Relaxed structures from a DFT study of the etch step (*NH)SiF(CH3)2 + H2O(g) → *NH2 + SiF(CH3)2(OH)(g) (H2O breaking the last Si-N back bond) on α-cristobalite SiO2(101) with 4.9 single silanols per nm²

They can include metastable forms, forms that only their symmetry keeps from distorting, and reference structures, such as a clean host or a free molecule. Many lattices were held, and may come from another functional. Learned potentials proposed many of the starting structures, and made any amorphous part.

A slab (2 C, 1 F, 22 H, 1 N, 63 O and 33 Si atoms), relaxed in r2SCAN+rVV10 with the first 40 atoms held:
122
Lattice="12.8567 0 0 -2.0524 12.6918 0 0 0 25" pbc="T T F"
H 7.08 2.814 6
H 3.353 5.987 6
H -0.375 9.16 6
H 8.755 12.333 6
H 1.73 0.184 6.474
H 10.859 3.357 6.474
H 7.132 6.53 6.474
H 3.405 9.703 6.474
O 5.86 1.102 7.332
O 2.133 4.275 7.332
O 11.262 7.448 7.332
O 7.535 10.621 7.332
Si 6.589 2.542 7.355
Si 2.862 5.715 7.355
Si -0.866 8.888 7.355
Si 8.264 12.061 7.355
Si 2.254 0.295 7.843
O 9.267 0.518 7.774
Si 11.383 3.467 7.843
O 5.539 3.691 7.774
Si 7.656 6.64 7.843
O 1.812 6.864 7.774
Si 3.929 9.813 7.843
O 10.941 10.037 7.774
O 0 2.816 7.898
O 9.129 5.989 7.898
O 5.402 9.162 7.898
O 1.675 12.335 7.898
Si 5.232 0.017 8.345
O 2.383 1.84 8.29
Si 1.505 3.19 8.345
O 11.512 5.013 8.29
Si 10.634 6.363 8.345
O 7.785 8.186 8.29
Si 6.907 9.536 8.345
O 4.058 11.358 8.29
O 7.806 2.577 8.414
O 4.078 5.75 8.414
O 0.351 8.923 8.414
O 9.481 12.096 8.414
Si 9.107 1.721 8.85
O 10.409 2.677 8.866
Si 5.378 4.891 8.855
O 6.681 5.847 8.867
Si 1.651 8.068 8.861
O 2.957 9.019 8.865
Si 10.775 11.238 8.85
O -0.773 12.188 8.868
O 5.268 0.639 9.831
O 1.533 3.825 9.827
O 10.662 7.003 9.824
O 6.926 10.17 9.826
O 8.92 1.152 10.349
O 10.524 10.672 10.342
O 5.183 4.311 10.353
O 1.46 7.545 10.383
O 0.083 2.137 11.227
O 9.182 5.335 11.214
O 1.766 11.647 11.239
Si 4.601 0.375 11.272
Si 0.864 3.558 11.266
Si 9.978 6.747 11.255
O 5.474 8.503 11.251
Si 6.257 9.925 11.268
O 3.566 1.578 11.584
O -0.159 4.762 11.602
O 8.959 7.952 11.589
O 5.244 11.133 11.604
Si 9.387 1.369 11.884
Si 5.644 4.51 11.895
Si 1.908 7.724 11.934
Si 11.033 10.852 11.867
O -0.349 10.224 12.008
O 10.856 0.752 12.138
O 7.124 3.918 12.146
O 3.387 7.127 12.173
O 9.512 2.935 12.266
O 5.74 6.074 12.28
O -1.691 12.41 12.281
O 5.75 0.406 12.409
Si 12.406 1.111 12.374
O 2.021 3.564 12.398
Si 8.67 4.307 12.367
O 11.131 6.747 12.391
Si 4.943 7.473 12.394
O 1.997 9.272 12.406
O 7.422 9.944 12.391
Si 1.161 10.656 12.378
Si 3.341 2.687 12.744
Si -0.403 5.884 12.746
Si 8.732 9.067 12.744
O 8.324 0.604 12.824
O 4.605 3.696 12.836
O 0.861 6.888 12.845
O 10.01 10.055 12.838
Si 5.036 12.242 12.773
O -0.222 1.815 13.83
O 8.903 5.015 13.822
O 1.199 11.473 13.783
O 5.194 8.151 13.856
H 9.814 4.98 14.15
H 3.216 0.979 14.175
H 0.682 1.768 14.175
O 3.029 1.93 14.152
O -0.757 5.15 14.159
H 6.116 8.149 14.159
O 8.377 8.325 14.152
H 4.972 10.428 14.205
H -0.423 4.253 14.281
H 8.705 7.424 14.268
N 4.847 11.438 14.254
H 1.794 11.245 14.512
H 5.942 1.655 14.938
H 7.584 1.557 15.584
C 6.552 1.228 15.74
Si 4.392 12.078 15.775
F 2.819 11.696 15.996
H 6.199 1.655 16.683
H 5.201 10.167 17.091
H 6.361 11.5 17.123
C 5.297 11.255 17.158
H 4.906 11.564 18.131

A slab (2 C, 1 F, 22 H, 1 N, 63 O and 33 Si atoms), relaxed in r2SCAN+rVV10 with the first 40 atoms held:
122
Lattice="12.8567 0 0 -2.0524 12.6918 0 0 0 25" pbc="T T F"
H 7.08 2.814 6
H 3.353 5.987 6
H -0.375 9.16 6
H 8.755 12.333 6
H 1.73 0.184 6.474
H 10.859 3.357 6.474
H 7.132 6.53 6.474
H 3.405 9.703 6.474
O 5.86 1.102 7.332
O 2.133 4.275 7.332
O 11.262 7.448 7.332
O 7.535 10.621 7.332
Si 6.589 2.542 7.355
Si 2.862 5.715 7.355
Si -0.866 8.888 7.355
Si 8.264 12.061 7.355
Si 2.254 0.295 7.843
O 9.267 0.518 7.774
Si 11.383 3.467 7.843
O 5.539 3.691 7.774
Si 7.656 6.64 7.843
O 1.812 6.864 7.774
Si 3.929 9.813 7.843
O 10.941 10.037 7.774
O 0 2.816 7.898
O 9.129 5.989 7.898
O 5.402 9.162 7.898
O 1.675 12.335 7.898
Si 5.232 0.017 8.345
O 2.383 1.84 8.29
Si 1.505 3.19 8.345
O 11.512 5.013 8.29
Si 10.634 6.363 8.345
O 7.785 8.186 8.29
Si 6.907 9.536 8.345
O 4.058 11.358 8.29
O 7.806 2.577 8.414
O 4.078 5.75 8.414
O 0.351 8.923 8.414
O 9.481 12.096 8.414
Si 9.109 1.721 8.849
Si 10.775 11.237 8.85
O 10.409 2.679 8.866
Si 5.379 4.893 8.853
O 6.681 5.849 8.865
Si 1.651 8.065 8.857
O 2.953 9.022 8.866
O -0.772 12.187 8.869
O 5.224 0.631 9.838
O 1.545 3.834 9.822
O 10.675 7.011 9.819
O 6.913 10.184 9.825
O 8.94 1.147 10.349
O 10.517 10.661 10.335
O 5.205 4.315 10.354
O 1.468 7.488 10.356
O 0.162 2.114 11.231
O 9.226 5.325 11.207
O 5.487 8.512 11.249
Si 4.627 0.417 11.32
Si 0.894 3.559 11.267
Si 10.007 6.744 11.256
Si 6.275 9.927 11.281
O 1.819 11.683 11.408
O -0.162 4.734 11.605
O 8.978 7.936 11.598
O 3.605 1.62 11.671
O 5.259 11.122 11.67
Si 11.068 10.818 11.848
Si 9.455 1.361 11.87
Si 5.7 4.532 11.883
Si 1.944 7.676 11.896
O -0.321 10.162 11.934
O 10.925 0.747 12.106
O 7.17 3.913 12.131
O 3.424 7.071 12.126
O 9.565 2.927 12.254
O 5.818 6.098 12.255
O 2.046 9.23 12.314
O -1.632 12.373 12.262
O 5.846 0.503 12.383
Si 12.479 1.08 12.366
O 2.051 3.614 12.395
Si 8.719 4.296 12.358
O 11.166 6.748 12.385
Si 4.965 7.464 12.378
O 7.456 9.941 12.385
Si 1.164 10.584 12.411
Si -0.378 5.872 12.741
Si 8.761 9.06 12.747
O 8.419 0.583 12.83
Si 3.376 2.773 12.789
O 0.904 6.851 12.828
O 10.048 10.036 12.836
Si 5.084 12.287 12.781
O 4.66 3.758 12.851
O -0.153 1.764 13.83
O 8.947 4.992 13.818
O 5.171 8.134 13.85
O 1.046 11.134 13.922
H 9.86 4.962 14.143
H 0.746 1.702 14.185
O 3.02 2.141 14.242
O -0.743 5.156 14.161
H 6.087 8.155 14.167
O 8.402 8.333 14.161
H -0.36 4.285 14.322
H 8.736 7.436 14.288
N 4.797 11.621 14.322
H 4.833 10.609 14.397
H 1.752 11.625 14.359
H 3.642 1.54 14.674
H 6.833 2.073 14.752
F 4.714 0.138 15.462
C 7.08 1.528 15.67
H 8.17 1.472 15.733
Si 4.274 12.536 15.668
H 6.714 2.119 16.514
H 3.9 10.595 17.121
C 4.394 11.565 17.23
H 5.437 11.382 17.501
H 3.915 12.093 18.058

A slab (2 C, 1 F, 22 H, 1 N, 63 O and 33 Si atoms), relaxed in r2SCAN+rVV10 with the first 40 atoms held:
122
Lattice="12.8567 0 0 -2.0524 12.6918 0 0 0 25" pbc="T T F"
H 7.08 2.814 6
H 3.353 5.987 6
H -0.375 9.16 6
H 8.755 12.333 6
H 1.73 0.184 6.474
H 10.859 3.357 6.474
H 7.132 6.53 6.474
H 3.405 9.703 6.474
O 5.86 1.102 7.332
O 2.133 4.275 7.332
O 11.262 7.448 7.332
O 7.535 10.621 7.332
Si 6.589 2.542 7.355
Si 2.862 5.715 7.355
Si -0.866 8.888 7.355
Si 8.264 12.061 7.355
Si 2.254 0.295 7.843
O 9.267 0.518 7.774
Si 11.383 3.467 7.843
O 5.539 3.691 7.774
Si 7.656 6.64 7.843
O 1.812 6.864 7.774
Si 3.929 9.813 7.843
O 10.941 10.037 7.774
O 0 2.816 7.898
O 9.129 5.989 7.898
O 5.402 9.162 7.898
O 1.675 12.335 7.898
Si 5.232 0.017 8.345
O 2.383 1.84 8.29
Si 1.505 3.19 8.345
O 11.512 5.013 8.29
Si 10.634 6.363 8.345
O 7.785 8.186 8.29
Si 6.907 9.536 8.345
O 4.058 11.358 8.29
O 7.806 2.577 8.414
O 4.078 5.75 8.414
O 0.351 8.923 8.414
O 9.481 12.096 8.414
Si 9.109 1.723 8.85
Si 1.644 8.063 8.85
Si 10.779 11.239 8.847
O 10.41 2.678 8.864
Si 5.378 4.893 8.855
O 6.681 5.848 8.865
O 2.952 9.016 8.869
O -0.771 12.191 8.868
O 5.259 0.625 9.841
O 1.545 3.84 9.819
O 10.677 7.019 9.814
O 6.912 10.132 9.851
O 1.388 7.483 10.334
O 10.561 10.668 10.34
O 8.946 1.158 10.353
O 5.195 4.316 10.354
O 0.144 2.126 11.216
O 9.2 5.358 11.196
Si 9.999 6.766 11.248
Si 4.631 0.387 11.304
Si 0.887 3.565 11.258
Si 6.285 9.934 11.329
O 1.797 11.658 11.324
O 5.454 8.548 11.378
O 3.604 1.593 11.632
O -0.168 4.736 11.603
O 8.99 7.977 11.581
O 5.33 11.194 11.661
Si 9.449 1.399 11.874
Si 5.683 4.536 11.886
Si 1.918 7.628 11.855
Si 11.079 10.852 11.86
O 3.384 6.978 11.965
O -0.315 10.187 12.029
O 10.914 0.767 12.128
O 7.159 3.921 12.116
O 9.572 2.968 12.236
Si 8.7 4.324 12.347
O 5.786 6.098 12.271
O 2.045 9.184 12.287
O -1.621 12.409 12.264
O 5.785 0.413 12.433
Si 12.47 1.107 12.365
O 2.048 3.597 12.384
O 11.159 6.754 12.375
Si 4.873 7.432 12.408
O 7.464 9.915 12.443
Si 1.218 10.566 12.362
Si -0.397 5.868 12.741
O 8.401 0.656 12.846
Si 3.372 2.744 12.75
O 4.646 3.731 12.838
O 0.89 6.843 12.833
Si 8.802 9.059 12.777
O 10.043 10.1 12.841
Si 5.101 12.317 12.82
O -0.152 1.8 13.825
O 8.907 5.03 13.804
O 1.397 11.248 13.843
O 4.787 7.963 13.922
H 0.765 1.787 14.141
H 9.817 5.038 14.137
O 3.005 2.05 14.182
O -0.767 5.152 14.158
H 8.57 7.36 14.211
O 8.681 8.318 14.206
H -0.418 4.265 14.305
H 8.084 11.774 14.34
H 3.495 1.253 14.414
H 5.479 8.469 14.371
N 4.911 11.666 14.375
H 1.057 10.737 14.584
H 3.953 11.377 14.554
C 7.692 11.988 15.337
H 9.712 0.383 15.454
F 6.256 9.611 15.513
Si 6.036 11.22 15.595
H 8.396 11.583 16.07
C 5.296 11.501 17.267
H 4.337 10.983 17.361
H 5.124 12.565 17.451
H 5.952 11.122 18.055

A slab (2 C, 1 F, 22 H, 1 N, 63 O and 33 Si atoms), relaxed in r2SCAN+rVV10 with the first 40 atoms held:
122
Lattice="12.8567 0 0 -2.0524 12.6918 0 0 0 25" pbc="T T F"
H 7.08 2.814 6
H 3.353 5.987 6
H -0.375 9.16 6
H 8.755 12.333 6
H 1.73 0.184 6.474
H 10.859 3.357 6.474
H 7.132 6.53 6.474
H 3.405 9.703 6.474
O 5.86 1.102 7.332
O 2.133 4.275 7.332
O 11.262 7.448 7.332
O 7.535 10.621 7.332
Si 6.589 2.542 7.355
Si 2.862 5.715 7.355
Si -0.866 8.888 7.355
Si 8.264 12.061 7.355
Si 2.254 0.295 7.843
O 9.267 0.518 7.774
Si 11.383 3.467 7.843
O 5.539 3.691 7.774
Si 7.656 6.64 7.843
O 1.812 6.864 7.774
Si 3.929 9.813 7.843
O 10.941 10.037 7.774
O 0 2.816 7.898
O 9.129 5.989 7.898
O 5.402 9.162 7.898
O 1.675 12.335 7.898
Si 5.232 0.017 8.345
O 2.383 1.84 8.29
Si 1.505 3.19 8.345
O 11.512 5.013 8.29
Si 10.634 6.363 8.345
O 7.785 8.186 8.29
Si 6.907 9.536 8.345
O 4.058 11.358 8.29
O 7.806 2.577 8.414
O 4.078 5.75 8.414
O 0.351 8.923 8.414
O 9.481 12.096 8.414
Si 9.109 1.722 8.85
O 10.41 2.678 8.864
Si 5.379 4.892 8.853
O 6.68 5.848 8.865
Si 1.65 8.066 8.855
O 2.953 9.021 8.867
Si 10.775 11.237 8.851
O -0.772 12.186 8.868
O 5.262 0.617 9.845
O 1.539 3.833 9.823
O 10.666 7.018 9.817
O 6.91 10.176 9.824
O 5.191 4.307 10.348
O 10.526 10.668 10.342
O 8.936 1.161 10.353
O 1.451 7.506 10.361
O 0.128 2.124 11.225
O 9.18 5.359 11.195
Si 9.979 6.768 11.249
Si 4.615 0.389 11.303
Si 0.877 3.561 11.262
O 5.429 8.55 11.267
Si 6.24 9.957 11.273
O 1.735 11.684 11.307
O 3.613 1.62 11.611
O -0.167 4.747 11.598
O 8.966 7.972 11.59
O 5.25 11.19 11.6
Si 9.421 1.401 11.88
Si 5.668 4.538 11.881
Si 1.911 7.686 11.904
Si 11.024 10.84 11.871
O -0.365 10.182 12.022
O 10.885 0.777 12.138
O 7.142 3.931 12.138
O 3.386 7.085 12.145
O 9.547 2.97 12.246
O 5.778 6.11 12.227
O 2 9.244 12.339
O -1.673 12.396 12.281
Si 12.441 1.108 12.375
O 2.035 3.596 12.392
Si 8.686 4.331 12.353
O 11.137 6.751 12.38
Si 4.931 7.478 12.383
O 7.413 9.949 12.381
Si 1.149 10.617 12.368
O 5.752 0.384 12.451
Si 3.366 2.746 12.749
Si -0.408 5.876 12.737
O 8.349 0.664 12.831
O 4.623 3.759 12.841
O 0.863 6.872 12.836
Si 8.716 9.077 12.756
O 10 10.061 12.85
Si 5.081 12.283 12.799
O -0.169 1.815 13.826
O 8.916 5.045 13.805
O 1.281 11.355 13.821
O 5.131 8.107 13.87
H 0.745 1.785 14.149
H 9.827 5.016 14.135
O 3.022 2.021 14.17
O -0.767 5.15 14.153
H 8.637 7.388 14.219
H 6.051 8.224 14.153
O 8.365 8.313 14.151
H 3.446 1.169 14.329
H -0.432 4.254 14.283
N 5.054 11.535 14.317
H 4.512 10.677 14.355
H 1.017 10.85 14.595
F 7.674 11.401 15.049
H 8.485 1.458 15.459
Si 6.193 11.703 15.601
C 8.276 0.74 16.257
H 5.775 9.422 16.449
H 7.314 1.005 16.704
C 5.808 10.425 16.885
H 9.049 0.853 17.022
H 4.842 10.615 17.36
H 6.571 10.421 17.667
